DFT results

## Ga–O bond cleavage in the gallium silicate cluster model Ga(OH)$_2$(H$_2$O)–OSi(OH)$_3$ by HF with H$_3$O⁺ in aqueous solution, 3 further explicit waters, etchant at 1 mol/L, its parts already together, a path on which the metal first binds the new group
PBE0-D3(BJ)/SMD//B3LYP-D4 results
remark: this method missed its lab check; includes the metal's uptake of water; the metal may hold too few waters; forms with a further bridge, which can be much lower, were left out
relative free energy of the product complex (PC) at 25 °C, with the sum of the isolated reactants set to zero: -37.2 kJ/mol

## the aqueous cleavage of the Ti-N bond of Ti(OH)3-NHTi(OH)3 (a cluster model of the oxidised surface of a nitride of Ti) by HF2⁻, 3 further explicit waters, etchant at 1 mol/L, a path on which the metal first binds the new group
r2SCAN-D4/SMD//B3LYP-D4 results
remark: this method missed its lab check; includes the metal's uptake of water; the metal may hold too few waters; forms with a further bridge, which can be much lower, were left out
relative free energy of the product complex (PC) at 25 °C, with the sum of the isolated reactants set to zero: -122.9 kJ/mol

## the aqueous cleavage of the Si-Si bond of SiH3-SiH3 (a cluster model of silicon) by OH⁻, 3 further explicit waters, etchant at 1 mol/L, associative path
r2SCAN-D4/SMD//B3LYP-D4 results
remark: this method missed its lab check
relative free energy of the product complex (PC) at 25 °C, with the sum of the isolated reactants set to zero: -68.5 kJ/mol

## Zr–N bond scission by H$_3$PO$_4$(aq) in the Zr(OH)$_3$-NH$_2$ cluster model of an oxidized Zr nitride surface, 3 further explicit waters, etchant at 1 mol/L, a path on which the metal first binds the new group
r2SCAN-D4/SMD//B3LYP-D4 results
remark: this method missed its lab check; includes the metal's uptake of water; the metal may hold too few waters
relative free energy of the product complex (PC) at 25 °C, with the sum of the isolated reactants set to zero: -162.3 kJ/mol